{"compound": "P63/mmc MoTe2(0001) on I4/mmm Ba2PbO4(001)", "method": "r2SCAN+rVV10", "work of separation per unit area [J m⁻²]": 0.408, "minimum distance across the interface d_min [Å]": 3.52, "interface dipole [eV]": 0.754}
{"compound": "PdTe(0001) [P63/mmc]/Cu2SnTe3(101) [Imm2]", "method": "r2SCAN+rVV10", "work of separation per unit area [J m⁻²]": 0.768, "minimum distance across the interface d_min [Å]": 2.60, "interfacial contact potential [eV]": 0.290}
{"compound": "BaS(100) [Fm-3m]/ZrSiO4(110) [I41/amd]", "method": "r2SCAN+rVV10", "work of separation per unit area [J m⁻²]": 0.357, "minimum distance across the interface d_min [Å]": 2.84, "interface dipole [eV]": -0.280}
{"compound": "Sn(110) [I41/amd]/YGa2(11-20) [P6/mmm], lattice match 3", "method": "r2SCAN+rVV10", "work of separation per unit area [J m⁻²]": 1.76, "minimum distance across the interface d_min [Å]": 2.68, "interfacial contact potential [eV]": 0.239}
{"compound": "Ta2Se(001) [P4/nmm]/Ag(100) [Fm-3m]", "method": "r2SCAN+rVV10", "work of separation per unit area [J m⁻²]": 0.926, "minimum distance across the interface d_min [Å]": 2.69, "interfacial contact potential [eV]": -0.536}
{"compound": "I41/amd ScVO4(100) on P-31m InSiTe3(0001)", "method": "r2SCAN+rVV10", "work of separation per unit area [J m⁻²]": 0.262, "minimum distance across the interface d_min [Å]": 3.26, "interface dipole [eV]": -0.0300}
{"compound": "MnPt(110) [P4/mmm]/Pt2Si(101) [I4/mmm]", "method": "r2SCAN+rVV10", "work of separation per unit area [J m⁻²]": 2.96, "minimum distance across the interface d_min [Å]": 2.49, "interfacial contact potential [eV]": -0.380}
{"compound": "CoSi2(111) [Fm-3m]/NiSi2(111) [Fm-3m], lattice match 2", "method": "r2SCAN+rVV10", "work of separation per unit area [J m⁻²]": 2.17, "minimum distance across the interface d_min [Å]": 2.26, "interfacial contact potential [eV]": 0.531}
{"compound": "InGaZnO4(11-20) [R3m]/MgSb2O6(101) [P42/mnm]", "method": "r2SCAN+rVV10", "work of separation per unit area [J m⁻²]": 1.34, "minimum distance across the interface d_min [Å]": 1.79, "interface dipole [eV]": -0.626}
{"compound": "RbDyS2(10-11) [R-3m]/SnO2(100) [P42/mnm]", "method": "r2SCAN+rVV10", "work of separation per unit area [J m⁻²]": 0.658, "minimum distance across the interface d_min [Å]": 2.32, "interface dipole [eV]": -2.16}
{"compound": "GaAs(110) [F-43m]/SrS(100) [Fm-3m]", "method": "r2SCAN+rVV10", "work of separation per unit area [J m⁻²]": 0.338, "minimum distance across the interface d_min [Å]": 2.38, "interface dipole [eV]": 1.25}
{"compound": "MnAl(001) [P4/mmm]/CoAl2O4(110) [Fd-3m], lattice match 2", "method": "r2SCAN+rVV10", "remark": "this method failed a lab check: work of separation", "work of separation per unit area [J m⁻²]": 1.66}
{"compound": "LaCuOS(102) [P4/nmm]/Sb2Se3(100) [Pnma]", "method": "r2SCAN+rVV10", "work of separation per unit area [J m⁻²]": 0.540, "minimum distance across the interface d_min [Å]": 2.66, "interface dipole [eV]": -0.112}
{"compound": "SnSe(010) [Cmcm]/SiC(110) [F-43m]", "method": "r2SCAN+rVV10", "work of separation per unit area [J m⁻²]": 1.21, "minimum distance across the interface d_min [Å]": 2.35, "interface dipole [eV]": -1.23}
{"compound": "CoSi2(111) [Fm-3m]/MoO2(100) [P42/mnm], lattice match 3", "method": "r2SCAN+rVV10", "work of separation per unit area [J m⁻²]": 1.58, "minimum distance across the interface d_min [Å]": 1.64, "interfacial contact potential [eV]": -1.03}
{"compound": "Pnnm PtGe2(010) on C2/m Al2O3(100)", "method": "r2SCAN+rVV10", "remark": "this method failed a lab check: work of separation", "work of separation per unit area [J m⁻²]": 0.358}